1. amorphous Si oxynitride with 78% N: r²SCAN+rVV10 (remark: a learned potential made the glass) electronic dielectric constant 3.70, static relative permittivity 7.63
2. In2O3-ZnO-SnO2 glass (molar ratio 53.8:30.8:15.4): r²SCAN+rVV10 (remark: a learned potential made the glass) electronic dielectric constant 4.49, static relative permittivity 14.4
3. amorphous Zn36Ga33W17In14 oxide: r²SCAN+rVV10 (remark: a learned potential made the glass) electronic dielectric constant 3.80, static relative permittivity 13.3
4. SiO2–La2O3–TeO2 glass (38.7 mol% SiO2, 7.5 mol% La2O3, 53.8 mol% TeO2): r²SCAN+rVV10 (remark: a learned potential made the glass) electronic dielectric constant 3.58, static relative permittivity 13.8
5. SiO2–Y2O3–B2O3 glass (65.8 mol% SiO2, 20.1 mol% Y2O3, 14.1 mol% B2O3): r²SCAN+rVV10 (remark: a learned potential made the glass) electronic dielectric constant 2.72, static relative permittivity 7.45
6. amorphous Ge45Se55: r²SCAN+rVV10 (remark: a learned potential made the glass) electronic dielectric constant 9.64, static relative permittivity 18.8
7. Al2O3–K2O–SiO2–SrO glass (35.7 mol% Al2O3, 19.4 mol% K2O, 24.8 mol% SiO2, 20.2 mol% SrO): r²SCAN+rVV10 (remark: a learned potential made the glass) electronic dielectric constant 2.49, static relative permittivity 7.74
8. Bi2O3–Al2O3–ZnO glass (55.8 mol% Bi2O3, 21.2 mol% Al2O3, 23 mol% ZnO): r²SCAN+rVV10 (remark: a learned potential made the glass) electronic dielectric constant 4.65, static relative permittivity 22.9
9. Ge12Si28Sb14Se46 glass (at.%): r²SCAN+rVV10 (remark: a learned potential made the glass) electronic dielectric constant 8.11, static relative permittivity 10.7
10. Ta2O5–Sc2O3 glass (88 mol% Ta2O5, 12 mol% Sc2O3): r²SCAN+rVV10 (remark: a learned potential made the glass) electronic dielectric constant 4.28, static relative permittivity 18.9
11. amorphous Si87B13 oxynitride with 31% N: r²SCAN+rVV10 (remark: a learned potential made the glass; the cells have voids) electronic dielectric constant 2.65, static relative permittivity 4.84
12. Y2O3–ZrO2–HfO2–Ta2O5 glass (50.4 mol% Y2O3, 29.5 mol% ZrO2, 15.5 mol% HfO2, 4.7 mol% Ta2O5): r²SCAN+rVV10 (remark: a learned potential made the glass) electronic dielectric constant 4.14, static relative permittivity 20.5
13. amorphous Hf60Al20Zr14Si6 oxynitride with 49% N: r²SCAN+rVV10 (remark: a learned potential made the glass) electronic dielectric constant 5.48, static relative permittivity 22.2
14. B0.53Si0.47O0.69N0.69 glass: r²SCAN+rVV10 (remark: a learned potential made the glass) electronic dielectric constant 2.92, static relative permittivity 5.32
15. amorphous Sb29Ge8Se53Te10: r²SCAN+rVV10 (remark: a learned potential made the glass) electronic dielectric constant 10.4, static relative permittivity 25.3
16. Sb52Te14Se21S13 glass (at.%): r²SCAN+rVV10 (remark: a learned potential made the glass) electronic dielectric constant 15.0, static relative permittivity 32.4
17. amorphous Hf52Sc24Si17Al7 oxynitride with 50% N: r²SCAN+rVV10 (remark: a learned potential made the glass) electronic dielectric constant 5.35, static relative permittivity 22.1
18. B2O3–CaO–Al2O3 glass (40.6 mol% B2O3, 55.1 mol% CaO, 4.3 mol% Al2O3): r²SCAN+rVV10 (remark: a learned potential made the glass) electronic dielectric constant 2.70, static relative permittivity 8.79
19. amorphous Si68B17La15 oxynitride with 60% N: r²SCAN+rVV10 (remark: a learned potential made the glass) electronic dielectric constant 3.64, static relative permittivity 9.67
20. amorphous Hf52Y48 oxide: r²SCAN+rVV10 (remark: a learned potential made the glass) electronic dielectric constant 4.19, static relative permittivity 20.3
21. B48C13N39 glass (at.%, ρ = 3.109 g/cm³): r²SCAN+rVV10 (remark: a learned potential made the glass; the glass is under strong stress) electronic dielectric constant 5.86, static relative permittivity 10.8
22. Hf0.8Mg0.12Sr0.08O1.64N0.1 glass: r²SCAN+rVV10 (remark: a learned potential made the glass) electronic dielectric constant 4.32, static relative permittivity 19.4
23. amorphous Si67La19Al14 oxide: r²SCAN+rVV10 (remark: a learned potential made the glass) electronic dielectric constant 2.60, static relative permittivity 7.23
24. Al2O3–MgO–SrO glass (66.7 mol% Al2O3, 23.3 mol% MgO, 10 mol% SrO): r²SCAN+rVV10 (remark: a learned potential made the glass) electronic dielectric constant 2.80, static relative permittivity 9.87
25. P11Se89 glass (at.%): r²SCAN+rVV10 (remark: a learned potential made the glass) electronic dielectric constant 7.55, static relative permittivity 10.4
26. amorphous Ge16Se57S27: r²SCAN+rVV10 (remark: a learned potential made the glass) electronic dielectric constant 5.87, static relative permittivity 7.27
27. Nb2O5–Ga2O3 glass (55 mol% Nb2O5, 45 mol% Ga2O3): r²SCAN+rVV10 (remark: a learned potential made the glass) electronic dielectric constant 3.82, static relative permittivity 14.0
28. Si0.88Al0.12O0.5N0.96 glass: r²SCAN+rVV10 (remark: a learned potential made the glass) electronic dielectric constant 3.53, static relative permittivity 7.43
29. In2O3-ZnO-SnO2 glass (molar ratio 32.5:34.4:33.1): r²SCAN+rVV10 (remark: a learned potential made the glass) electronic dielectric constant 4.39, static relative permittivity 14.6
30. amorphous Al47Hf20Zr19Si14 oxide: r²SCAN+rVV10 (remark: a learned potential made the glass) electronic dielectric constant 3.47, static relative permittivity 12.8
31. Al0.8Hf0.2O0.64N0.64 glass: r²SCAN+rVV10 (remark: a learned potential made the glass) electronic dielectric constant 4.09, static relative permittivity 13.1
32. amorphous Si87Ca13 oxynitride with 43% N: r²SCAN+rVV10 (remark: a learned potential made the glass) electronic dielectric constant 3.04, static relative permittivity 7.41